DFT results

Crystal; Space group; Theory; Shear modulus (Hill average) [GPa]; Young's modulus (Hill average) [GPa]; Elastic constant C11 [GPa]; Elastic constant C12 [GPa]; Elastic constant C13 [GPa]; Elastic constant C33 [GPa]
In8N7Sb; P-4m2; PET-OMAD-S (machine-learned potential); 39.13; 104.8; 173.1; 61.71; 92.86; 135.8